{"compound": "the gas-phase reaction Rh(CH2CHCHCH2)Cp → RhCp + CH2CHCHCH2", "method": "CCSD(T)//PBE0-D3(BJ)", "remark": "not checked against measurements", "reaction enthalpy at 298 K [kJ/mol]": 351.6}
{"compound": "the gas-phase reaction Ge2H6 + NH3 → GeH2(GeH3)(NH2) + H2", "method": "ωB97M-V//PBE0-D3(BJ)", "remark": "not checked against measurements", "reaction enthalpy at 298 K [kJ/mol]": 21.7, "ΔG (298 K, 1 bar) [kJ/mol]": 25, "ΔG (500 K, 1 bar) [kJ/mol]": 27, "ΔG (700 K, 1 bar) [kJ/mol]": 28}
{"compound": "gas-phase reaction Ti(MeCp)(NMe2)3 → Ti(MeCp)H(NMe2)2 + MeN=CH2", "method": "ωB97M-V//PBE0-D3(BJ)", "remark": "not checked against measurements", "reaction enthalpy at 298 K [kJ/mol]": 161.2, "ΔG (298 K, 1 bar) [kJ/mol]": 110, "ΔG (500 K, 1 bar) [kJ/mol]": 73, "ΔG (700 K, 1 bar) [kJ/mol]": 36}
{"compound": "gas-phase reaction SiCl(CH3)3 + SiH3NHSiH3 → Si(CH3)3(N(SiH3)2) + HCl", "system": "second reactant: a molecular model of an imide bridge; surface modeled: silicon nitride", "method": "PW6B95-D3(BJ)//ωB97X-D3(BJ)", "remark": "not checked against measurements", "enthalpy of reaction at 298 K [kJ/mol]": 37.0}
{"compound": "gas-phase reaction Al(N(CH3)2)2I → Al(N(CH3)2)2 + I", "method": "optB88-vdW//PBE0-D3(BJ)", "remark": "not checked against measurements", "reaction enthalpy at 298 K [kJ/mol]": 336.7}
{"compound": "gas-phase ligand exchange WH2Cp2 + Al(CH3)2Cl → WHCp2Cl + AlH(CH3)2", "method": "PBE0-D3(BJ)//ωB97X-D3(BJ)", "remark": "not checked against measurements", "enthalpy of reaction at 298 K [kJ/mol]": 107.6}
{"compound": "gas-phase reaction Al(OtBu)3 + H2S → Al(OtBu)2(SH) + tBuOH", "method": "ωB97M-V//PBE0-D3(BJ)", "remark": "not checked against measurements", "reaction enthalpy at 298 K [kJ/mol]": 30.1, "ΔG (298 K, 1 bar) [kJ/mol]": 18, "ΔG (500 K, 1 bar) [kJ/mol]": 7, "ΔG (700 K, 1 bar) [kJ/mol]": -5}
{"compound": "the gas-phase reaction GeMe3(OtBu) → GeMe3(OH) + Me2C=CH2", "method": "r²SCAN-D4//PBE0-D3(BJ)", "remark": "not checked against measurements", "reaction enthalpy at 298 K [kJ/mol]": 57.5}
{"compound": "the gas-phase ligand exchange ZrCl4 + AlH(CH3)2 → ZrHCl3 + Al(CH3)2Cl", "method": "PW6B95-D3(BJ)//ωB97X-D3(BJ)", "remark": "not checked against measurements", "enthalpy of reaction at 298 K [kJ/mol]": 28.6}
{"compound": "gas-phase ligand exchange Cu(Me-amd) + AlH3 → CuH + AlH2(Me-amd)", "system": "Me-amd: N,N'-dimethylacetamidinate", "method": "PBE0-D3(BJ)//ωB97X-D3(BJ)", "remark": "not checked against measurements", "enthalpy of reaction at 298 K [kJ/mol]": -156.5}
{"compound": "the gas-phase reaction TaCl3 → TaCl2 + Cl", "method": "CCSD(T)//PBE0-D3(BJ)", "remark": "a ground state's spin is unsure", "reaction enthalpy at 298 K [kJ/mol]": 462.2}
{"compound": "the gas-phase reaction ReF6 + H2O → ReF5(OH) + HF", "method": "ωB97M-V//PBE0-D3(BJ)", "remark": "not checked against measurements; spin-orbit coupling is treated only roughly", "reaction enthalpy at 298 K [kJ/mol]": 0.3, "ΔG (298 K, 1 bar) [kJ/mol]": -1, "ΔG (500 K, 1 bar) [kJ/mol]": -2, "ΔG (700 K, 1 bar) [kJ/mol]": -4}
{"compound": "the gas-phase reaction MoOI3 → MoOI2 + I", "method": "PBE0-D3(BJ)", "remark": "not checked against measurements", "reaction enthalpy at 298 K [kJ/mol]": 209.2, "entropy change on reaction at a temperature of 298 K and a pressure of 1 bar [J/(mol K)]": 130}
{"compound": "gas-phase reaction SiI3OH → SiI2O + HI", "method": "ωB97M(2)//PBE0-D3(BJ)", "remark": "not checked against measurements", "reaction enthalpy at 298 K [kJ/mol]": 240.7}
{"compound": "gas-phase abstraction Ru(PhEt)(chd) + CH3 → Ru(cyclo[C(CHCH3)CHCHCHCHCH])(chd) + CH4", "system": "PhEt: ethylbenzene, chd: 1,3-cyclohexadiene", "method": "PBE0-D3(BJ)//ωB97X-D3(BJ)", "remark": "the same calculation in ωB97M-V missed its lab check on transition metals' reaction enthalpies", "enthalpy of reaction at 298 K [kJ/mol]": -67.5}
{"compound": "the gas-phase reaction InEt3 + NH3 → InEt2(NH2) + C2H6", "method": "CCSD(T)//PBE0-D3(BJ)", "remark": "not checked against measurements", "reaction enthalpy at 298 K [kJ/mol]": -55.6}
{"compound": "gas-phase reaction CH3NCO → CH3 + NCO", "method": "PBE0-D3(BJ)", "remark": "not checked against measurements", "reaction enthalpy at 298 K [kJ/mol]": 381.4, "entropy change on reaction at a temperature of 298 K and a pressure of 1 bar [J/(mol K)]": 141}
{"compound": "formation of SiH3SiHCl2 from SiH2Cl2 and SiH2 via gas-phase insertion", "method": "ωB97M-V//ωB97X-D3(BJ)", "enthalpy of reaction at 298 K [kJ/mol]": -217.8, "molar Gibbs energy change on reaction at 100 °C and a pressure of 1 bar [kJ/mol]": -164.4, "molar Gibbs energy change on reaction at 200 °C and a pressure of 1 bar [kJ/mol]": -149.8, "molar Gibbs energy change on reaction at 300 °C and a pressure of 1 bar [kJ/mol]": -135.4, "molar Gibbs energy change on reaction at 400 °C and a pressure of 1 bar [kJ/mol]": -121.1}
{"compound": "gas-phase reaction Sn(OiPr)2 → SnH(OiPr) + Me2CO", "method": "ωB97M-V//PBE0-D3(BJ)", "remark": "not checked against measurements", "reaction enthalpy at 298 K [kJ/mol]": 136.2, "ΔG (298 K, 1 bar) [kJ/mol]": 83, "ΔG (500 K, 1 bar) [kJ/mol]": 44, "ΔG (700 K, 1 bar) [kJ/mol]": 5}
{"compound": "gas-phase reaction Ba(OtBu)2 → Ba(OH)(OtBu) + Me2C=CH2", "method": "ωB97M(2)//PBE0-D3(BJ)", "remark": "not checked against measurements", "reaction enthalpy at 298 K [kJ/mol]": 67.4}
{"compound": "gas-phase reaction CH3CH(CH3)CH3 → CH3CHCH3 + CH3", "method": "CCSD(T)//PBE0-D3(BJ)", "reaction enthalpy at 298 K [kJ/mol]": 366.7}
{"compound": "gas-phase reaction TaCl4(NHEt) → TaHCl4 + HN=CHMe", "method": "CCSD(T)//PBE0-D3(BJ)", "remark": "not checked against measurements", "reaction enthalpy at 298 K [kJ/mol]": 206.5}
{"compound": "homogeneous gas reaction in which RhH(CO)3 oxidatively adds NH3 to afford RhH2(NH2)(CO)3", "method": "CCSD(T)//ωB97X-D3(BJ)", "remark": "the same calculation in ωB97M-V missed its lab check on transition metals' reaction enthalpies", "enthalpy of reaction at 298 K [kJ/mol]": 83.2}
{"compound": "gas-phase reaction Al(iPr-amd)Cl2 → Al(iPr-amd)Cl + Cl", "system": "iPr-amd: N,N'-diisopropylacetamidinate", "method": "r²SCAN+rVV10//PBE0-D3(BJ)", "remark": "not checked against measurements", "reaction enthalpy at 298 K [kJ/mol]": 513.1}